According to GGA-PBEsol, Ca₂BeO₃ in Imm2 has a K0 of 103 GPa.

At the GGA-PBEsol level, NbTiSi2 in Pmn21 shows a K0 of 177 GPa.

At the MACE-MPA-0+D3(BJ) (machine-learned potential) level, GaCd₂NaSe₄ in Pmn2₁ shows a K0 of 40 GPa.

According to GGA-PBEsol, ordered In₀.₂₅Ga₀.₅Al₀.₂₅Sb in C2/m has a K0 of 60 GPa.

At the MACE-MPA-0 (machine-learned potential) level, ZnRh₂Co in P4/mmm shows a K0 of 187 GPa.

According to GGA-PBEsol, Cu3AlS4 in I-42m has a K0 of 93 GPa.

At the GGA-PBEsol level, SrAuZn in Imma shows a K0 of 63 GPa.

According to HSE, ScGaLi₂O₄ in P2/m has a K0 of 127 GPa.

At the PET-MAD-S 1.6 (machine-learned potential) level, BaSrTe2 in R3m shows a K0 of 32 GPa.

At the optB88-vdW level, RhLiCs₂Cl₆ in P-3m1 shows a K0 of 19 GPa.

According to MACE-MPA-0 (machine-learned potential), TiCdTeO₆ in P312 has a K0 of 111 GPa.

According to PET-OMAD-S+D3(BJ) (machine-learned potential), Li₂RbBN₂ in I4/mmm has a K0 of 64 GPa.

At the BEEF-vdW level, CdNbPd2 in P4/mmm shows a K0 of 131 GPa.

According to MACE-MPA-0 (machine-learned potential), Pt₄Nb₃ in I4/mmm has a K0 of 197 GPa.

According to HSE, GaPd₂Sc in P4/mmm has a K0 of 132 GPa.

At the MACE-MPA-0 (machine-learned potential) level, Ta3Nb3Pt2 in Pmm2 shows a K0 of 230 GPa.

According to GGA-PBEsol, PbLi₂GeSe₄ in I-42m has a K0 of 40 GPa.

According to PET-OMAD-S+D3(BJ) (machine-learned potential), ordered Hg₀.₂Zn₀.₈S₀.₂Se₀.₈ in I-4m2 has a K0 of 68 GPa.

According to HSE, SnCuBa in P-6m2 has a K0 of 40 GPa.

According to GGA-PBEsol, ordered MgMnSi₀.₅Ge₀.₅ in Imma (remark: not the ground state) has a K0 of 96 GPa.

At the GGA-PBEsol level, ScInSe2 in P63/mmc shows a K0 of 47 GPa.

At the GGA-PBEsol level, ordered Si₀.₇₅Ge₀.₂₅C in P-43m shows a K0 of 212 GPa.

According to MACE-MPA-0 (machine-learned potential), SnAu₂Ag₂Sb in P4mm has a K0 of 73 GPa.

At the PET-OMAD-S (machine-learned potential) level, Ba₉TeSe₂ in C2/m shows a K0 of 11 GPa.